FeCo2Al8 (Immm), (001) surface, 15.9 Å film; TM (remark: not the ground state; doubtful: it includes the strain energy of another functional's geometry); surface energy γ 2.21 J/m^2
Sc2CuGa3 (P3m1), (11-20) surface, 10.5 Å film; r²SCAN; surface energy γ 1.60 J/m^2
intermetallic ZrV₄Ru₅ (P4/mmm), (1 1 0) surface, d_slab = 6.3 Å; MACE-MPA-0 (machine-learned potential); surface energy γ 2.09 J/m^2
intermetallic Hf₄RhPd (Cmmm), (1 0 0) surface, d_slab = 4.6 Å; r²SCAN; surface energy γ 1.92 J/m^2
intermetallic TiPdAu₂ (Pmmn), (1 0 0) surface, d_slab = 4.7 Å; PET-OMat-S (machine-learned potential); surface energy γ 1.16 J/m^2
CaCu₂GeS₄ (I4̄2m), (1 0 0) surface, d_slab = 5.8 Å; r²SCAN; surface energy γ 0.67 J/m^2
BeCd₄SSe₄ (R3m), (112̄0) surface, d_slab = 6.2 Å; GGA-PBEsol; surface energy γ 0.33 J/m^2
lithium copper oxide Li₅CuO₄ (P1̄), (1 0 0) surface, d_slab = 13.2 Å; HSE; surface energy γ 0.58 J/m^2
hafnium zirconium nitride HfZr₃N₂ (Amm2), (0 1 0) surface, d_slab = 11.4 Å; r2SCAN+SOC (remark: doubtful: it includes the strain energy of another functional's geometry); surface energy γ 2.23 J/m^2
magnesium zinc telluride MgZnTe₂ (Pna2₁), (0 1 0) surface, d_slab = 8.9 Å; r2SCAN+D3(BJ)-ATM; surface energy γ 0.39 J/m^2
Ti4C2SbP (P-6m2), (11-20) surface, 4.8 Å film; r²SCAN; surface energy γ 2.07 J/m^2
intermetallic TaRh₃ (R3̄m), (0001) surface, d_slab = 11.0 Å; PET-MAD-S 1.6 (machine-learned potential); surface energy γ 2.59 J/m^2
vanadium nickel germanide VNiGe (Pnma), (0 0 1) surface, d_slab = 7.0 Å; LDA (VWN) (remark: doubtful: it includes the strain energy of another functional's geometry); surface energy γ 2.43 J/m^2
Sr2ZnNAs (P21/m), (010) surface, 6.0 Å film; PET-MAD-S 1.6 (machine-learned potential); surface energy γ 1.02 J/m^2
NbPtGe (Pnma), (010) surface, 3.9 Å film; r²SCAN; surface energy γ 1.78 J/m^2
La2IrPd (Amm2), (010) surface, 3.9 Å film; PET-MAD-S 1.6 (machine-learned potential); surface energy γ 0.92 J/m^2
hafnium iron germanide HfFeGe (P4/nmm), (0 0 1) surface, d_slab = 18.7 Å; DFT-LDA (remark: doubtful: it includes the strain energy of another functional's geometry); surface energy γ 1.22 J/m^2
gold indium antimonide Au₃In₄Sb₂ (Immm), (0 1 0) surface, d_slab = 7.0 Å; HSE (remark: doubtful: it includes the strain energy of another functional's geometry); surface energy γ 0.48 J/m^2
intermetallic Ta₂Rh (I4/mcm), (1 0 1) surface, d_slab = 11.9 Å; r²SCAN; surface energy γ 2.65 J/m^2
tantalum niobium silicide TaNb₂Si₂ (P4/mbm), (1 0 1) surface, d_slab = 12.3 Å; r2SCAN+SOC (remark: doubtful: it includes the strain energy of another functional's geometry); surface energy γ 2.60 J/m^2
fergusonite LaNbO₄, (1 1 0) surface, d_slab = 14.6 Å; DFT-LDA (remark: doubtful: it includes the strain energy of another functional's geometry); surface energy γ 1.18 J/m^2
Ba2Sr6Au (Fm-3m), (111) surface, 7.0 Å film; HSE03 (remark: doubtful: it includes the strain energy of another functional's geometry); surface energy γ 0.29 J/m^2
intermetallic La₃AuZn₂ (P4/mmm), (1 1 0) surface, d_slab = 5.3 Å; r²SCAN; surface energy γ 0.90 J/m^2
Ga2AlB2P5 (Cm), (010) surface, 5.3 Å film; r2SCAN+D4; surface energy γ 1.23 J/m^2
zirconium palladium aluminum antimonide Zr₂Pd₂AlSb (I4̄2d), (1 1 0) surface, d_slab = 6.6 Å; HSE (remark: doubtful: it includes the strain energy of another functional's geometry); surface energy γ 1.83 J/m^2
intermetallic RhPt (I4₁/amd), (1 1 0) surface, d_slab = 8.2 Å; GGA-PBEsol; surface energy γ 2.63 J/m^2
intermetallic BaCa₄Zn (P4/mmm), (1 1 0) surface, d_slab = 5.4 Å; PET-OMAD-S (machine-learned potential); surface energy γ 0.40 J/m^2
InGa₃AsSb₃ (R3m), (112̄0) surface, d_slab = 8.6 Å; HSE (remark: doubtful: it includes the strain energy of another functional's geometry); surface energy γ 0.42 J/m^2
CaHfIr (P4/nmm), (100) surface, 6.7 Å film; r2SCAN+SOC (remark: doubtful: it includes the strain energy of another functional's geometry); surface energy γ 1.39 J/m^2
tantalum ruthenium oxide TaRuO₄ (I4₁md), (1 0 0) surface, d_slab = 10.2 Å; r²SCAN; surface energy γ 1.29 J/m^2
La5Cu4Zn (P4/mmm), (101) surface, 14.1 Å film; r²SCAN; surface energy γ 1.02 J/m^2
intermetallic CoCu₂ (I4/mmm), (0 0 1) surface, d_slab = 22.0 Å; r²SCAN (remark: doubtful: it includes the strain energy of another functional's geometry); surface energy γ 1.78 J/m^2